Simulation summary

Ti3SiC2 [P63/mmc], Zn on Si's site by optB86b-vdW on r2SCAN geometries (remark: not checked against measurements) => Zn impurity formation energy, referenced to bulk Zn and bulk Si 0.75 eV
reaction Mo((CH3)3CN)2(N(CH3)2)2* + H* → Mo((CH3)3CN)2(N(CH3)2)* + HN(CH3)2* on Si-terminated Mo5Si3(110) by harmonic transition-state theory on optB88-vdW//rev-vdW-DF2 (remark: the same calculation in rev-vdW-DF2 missed its lab check on barriers; the saddle is only one stage's, and another may be higher; DFT didn't follow the whole path) => common logarithm of the rate constant of the forward reaction in s⁻¹ per site, at 200 °C and unit coverages -2.4, common logarithm of the rate constant of the forward reaction in s⁻¹ per site, at 300 °C and unit coverages 0.4, common logarithm of the rate constant of the forward reaction in s⁻¹ per site, at 400 °C and unit coverages 2.3, log10 of the reverse rate coefficient in s⁻¹ per surface site at 300 °C, for unit coverages of the reacting species -2.7
amorphous oxide of Ga and Zn in the atomic ratio 1:1, O atom (bonded to 3 Ga and 1 Zn; to 2 Ga and 1 Zn without the defect; 2.62 Å from the defect) at interstitial H (charge -1; as H on metal; nearest metals Ga at 1.6 Å, Zn at 2.2 Å, Ga at 2.5 Å, Zn at 2.9 Å and Zn at 3.0 Å) by r2SCAN meta-GGA (remark: not checked against measurements; a learned potential made the glass; usually not the lowest form at this charge; without the cell's charged background, about 0.2 eV higher per unit of positive charge; with the core hole its sign may differ) => initial-state O 1s core-level binding energy shift relative to the O average in the defect-free film 0.43 eV, defect-induced initial-state shift in the O 1s binding energy of the same atom 0.28 eV
amorphous In-Ga-Zn oxide (In:Ga:Zn = 4:1:1), Ga atom (bonded to 6 O; to 5 O without the defect; 2.66 Å from the defect) at interstitial H (charge +1; as a hydroxyl; nearest metals Ga at 2.7 Å, In at 2.7 Å, In at 2.8 Å, In at 2.9 Å and In at 3.0 Å) by r2SCAN meta-GGA (remark: such values missed their lab check; a learned potential made the glass; includes a lasting rearrangement of the glass) => C_Q (e²qQ/h) of ⁷¹Ga 7.1 MHz, quadrupolar asymmetry parameter ηQ 0.17
MoCp2 adsorbed on Si-terminated hexagonal MoSi2(10-11) by optB88-vdW//rev-vdW-DF2 (remark: the same calculation in rev-vdW-DF2 missed its lab check; the surface itself rearranges) => formation energy with Mo(s), CH₄(g) and H₂(g) as reference states 9.63 eV
cubic Y2O3 [Ia-3], interstitial O, charge +2, C1 symmetry, local vibrational mode: the 2nd highest of 2, an asymmetric O-O-O stretch by r2SCAN meta-GGA => fractional contribution of the defect's oxygen atom to the kinetic energy of the mode 0.44, fractional contribution to the mode kinetic energy from the greater contributor of 2 oxygen atoms 1.47 Å from the defect's oxygen 0.23, fraction of the mode's kinetic energy on an O atom 1.47 Å from the defect O (smaller fraction of 2 such atoms) 0.19, vibration angle of the defect's O atom from a ⟨110⟩ direction 8 degrees
α-cristobalite SiO2(101) with 4.9 single silanols per nm², O atom (in a molecule with no bond to the surface; bonded to C; one of 6 alike) of intact adsorbed dicobalt hexacarbonyl tert-butylacetylene, coverage 0.61 per nm² by HSE06 ΔSCF on r2SCAN+rVV10 geometries (remark: its lab check passed, but had no case like this) => O 1s binding energy (referenced to the vacuum level of the adsorbate-free surface, calibrated to one measured line) 539.12 eV, ΔEB(O 1s) relative to the substrate line 1.17 eV
bare monoclinic HfO2(001), surface Hf atom (bonded to 5 O, and to N of the adsorbate; 0.8 Å below the adsorbate-free surface's top heavy atom) beside reacted SiH(NMe2)3 (split into C4H13N2Si (on Hf and O) and C2H6N (on Hf)), coverage 0.95 per nm² by HSE06 ΔSCF on r2SCAN+rVV10 geometries (remark: its lab check passed, but had no case like this; the surface is metastable, as it has a lower form; its calibration, in a metal, may not carry over; other products may be lower; less sure for a transition metal in a compound) => Hf 4f7/2 binding energy (referenced to the vacuum level of the adsorbate-free surface, calibrated to one measured line) 21.93 eV
Co [P63/mmc], Sb on Co's site at the basal ⟨a⟩ edge dislocation, Burgers vector 1/3⟨11-20⟩, line along ⟨1-100⟩, glide plane (0001), one defect per 8.7 Å of line by RPBE (remark: the same calculation in r2SCAN missed its lab check in other metals) => binding energy to the dislocation (positive = attractive) 0.51 eV
rhombohedral BaTiO3 [R3m], interstitial Ta by r2SCAN with HSE06 band edges (remark: a lower state may be missing; a further charge may be stable) => lowest thermodynamically stable charge state 3 e
a regular Si-O bond near the interface of amorphous SiO2 on β-Ga2O3(-201), 1.7 Å into the amorphous SiO2 from interface 1, total charge 0, reaction: Si-O + HF → Si-F + H-O by HSE06 hybrid DFT (remark: one path at one site in one model; the bonds that change differ from those named; an end point may not be fully relaxed; the top is that of the reactants' approach, before the bond breaks; not checked against measurements) => saddle-point energy relative to the neutral site and HF at infinite separation 0.99 eV
hexagonal La₂O₃(0001), originally bare, after O-to-F substitution of 1.7 O per nm² at 2 F per replaced O, 1.20 nm² slab cell by r2SCAN+rVV10 => mean net atomic charge (Bader) before modification, surface La that gains 1 added F neighbors 2.09 e, mean net atomic charge (Bader) after modification, surface La with 1 added F neighbours 2.11 e, initial mean bond distance to back-bonded O neighbors, intact bonds, for surface La that takes up 1 added F 2.515 Å, mean La–O back-bond length after modification, intact back bonds of surface La bonded to 1 added F 2.495 Å
interstitial B in a stack of amorphous HfO2 and amorphous SiO2 between TiN(001) electrodes with 1.7 more O per nm², 1.5 Å from the electrode's outer plane at interface 1 (with the amorphous HfO2), 8.6×10¹³ per cm² by LAK (remark: one site in one model) => electron transfer to the electrode from the defect (QTAIM/Bader), number of electrons 1.74, Bader charge of the B atom 2.36 e
a 3-atom W cluster on Ge(100)-(2×1), with one H on each dimer atom, lowest form found, including any reaction with the surface by r2SCAN+rVV10 (remark: this method missed its lab check; an atom lies within the surface; may include a change of the surface itself; it reacts with the surface, and a lower structure may well be missing) => Eb = [n E_adatom/slab − E_cluster/slab − (n − 1) E_slab]/n 0.88 eV
the reaction CH3OH* → CH2OH* + H* on Mo(110) precovered with 4.5 N(CH3)2 per nm², 1.12 nm² cell by RPBE//rev-vdW-DF2 (remark: the layer rearranges into a higher form than its reference, and a lower one may exist; it binds differently on the clean surface) => difference in gas-referenced transition-state energy between the covered and clean surfaces (covered − clean) 0.65 eV
hydroxylated anatase TiO2(001), with 4.7 terminal OH per nm², C atom (in C2H6Al; bonded to 3 H and Al; C-Al 1.97 Å) of the adsorbed product of the step O-H* + AlMe3 → O-AlMe2* + CH4, coverage 0.78 per nm² by r2SCAN on r2SCAN+rVV10 geometries (remark: the real surface's full reconstruction is left out; the product may have lower forms) => Q_Bader of C (ground state) -0.76 e, q_Bader(C) with the core hole (hole charge included) -1.36 e, adsorbate Bader electron gain in the core-hole state (overstates charge transfer) 0.11